At the r²SCAN ΔSCF on r²SCAN+rVV10 geometries level, an I atom (bonded to Si) of intact adsorbed SiI4 on a-Al₂O₃ functionalized with OH at 7.2 groups/nm² (adsorption density 0.90 nm⁻²) (remark: not checked against measurements; one small patch, and a learned potential made the glass; the surface is metastable, as it has a lower form; at best metastable, as a reacted form is lower) shows a core-level I 3d5/2 binding-energy shift (relative to I bonded to Si in gaseous SiI4) of -3.03 eV, an initial-state part of the I 3d5/2 shift (relative to I bonded to Si in gaseous SiI4) of -2.11 eV and a final-state (screening) part of the I 3d5/2 shift (relative to I bonded to Si in gaseous SiI4) of -0.92 eV. At the HSE06 ΔSCF on r²SCAN+rVV10 geometries level, an I atom (bonded to Si of the surface; one of 2 alike) of reacted SiI4 (split into I2Si (on Si) and 2 × I (on Si)) on bare Si(100), with buckled dimers (p(2×2)) (coverage 0.85 per nm²) (remark: not checked against measurements; other products may be lower) shows a core-level I 3d5/2 binding-energy shift (relative to I bonded to Si in gaseous SiI4) of -2.09 eV. According to RPBE ΔSCF on r²SCAN+rVV10 geometries, an I atom (bonded to Hf) of intact adsorbed HfI4 on p(2×1)-O/Mo(110) (0.5 ML, threefold hollow) (adsorption density 0.89 nm⁻²) (remark: not checked against measurements; a charge-transfer final state, so the main line may lie higher) has a core-level I 3d5/2 binding-energy shift (relative to I bonded to Hf in gaseous HfI4, after adding the adsorbate-free surface's work function) of -1.93 eV. At the RPBE ΔSCF on r²SCAN+rVV10 geometries level, an I atom (in I3Ti; bonded to Ti, and to 2 Ru of the surface; one of 2 alike) of reacted TiI4 (split into I3Ti (on Al and Ru) and I (on Al and Ru)) on bare (110) face of RuAl (adsorption density 1.00 nm⁻²) (remark: not checked against measurements; other products may be lower) shows a core-level I 3d5/2 binding-energy shift (relative to I bonded to Ti in gaseous titanium tetraiodide, after adding the adsorbate-free surface's work function) of -1.67 eV. At the PBEsol ΔSCF on r²SCAN+rVV10 geometries level, an I atom (bonded to C, and to Hf of the surface) of intact adsorbed EtI on OH-terminated m-HfO₂(1̄11) (terminal OH: 2.3 nm⁻², bridging OH: 2.3 nm⁻²) (adsorption density 0.76 nm⁻²) (remark: not checked against measurements) shows a core-level I 3d5/2 binding-energy shift (relative to I bonded to C in gaseous EtI) of -0.40 eV. At the r²SCAN ΔSCF on r²SCAN+rVV10 geometries level, an I atom (in HfI3; bonded to Hf; one of 3 alike) of reacted HfI4 (split into HfI3 (on O) and I (on Si)) on amorphous SiO₂ with 4.1 Si-CH₃ groups/nm² (adsorption density 0.69 nm⁻²) (remark: not checked against measurements; one small patch, and a learned potential made the glass; other products may be lower) shows a core-level I 3d5/2 binding-energy shift (relative to I bonded to Hf in gaseous HfI4) of -1.25 eV, an initial-state part of the I 3d5/2 shift (relative to I bonded to Hf in gaseous HfI4) of -0.74 eV and a final-state (screening) part of the I 3d5/2 shift (relative to I bonded to Hf in gaseous HfI4) of -0.51 eV. According to PBEsol ΔSCF on r²SCAN+rVV10 geometries, an I atom (bonded to 3 Ir of the surface) of reacted HfI4 (split into HfI3 (on Ir and O) and I (on Ir)) on (2×2)-O_fcc/Ir(111) at θ_O = 0.25 (adsorption density 0.98 nm⁻²) (remark: not checked against measurements; other products may be lower) has a core-level I 3d5/2 binding-energy shift (relative to I bonded to Hf in gaseous HfI4, after adding the adsorbate-free surface's work function) of -0.76 eV.